First-principles data

[PET-OMAD-S (machine-learned potential)] intermetallic MgPtCuIn [F4̄3m]: K0 = 114 GPa
[PET-OMat-S (machine-learned potential)] Co₃RuGeSi₃ [R3]: K0 = 196 GPa
[DFT (PBEsol)] GaAl₅As₅Sb [P3m1]: K0 = 67 GPa
[PET-OMAD-S (machine-learned potential)] titanium niobium carbide TiNbC [R3m]: K0 = 165 GPa
[DFT (PBEsol)] In₆PSb₄As [C2]: K0 = 48 GPa
[DFT (PBEsol)] TaNiGe [P-6m2]: K0 = 213 GPa
[Stillinger-Weber (force field)] Cd₂ZnSe₂Te [I4̄m2]: K0 = 52 GPa
[SevenNet-l3i5 (machine-learned potential)] K₂TlAsBr₆ [R3]: K0 = 10 GPa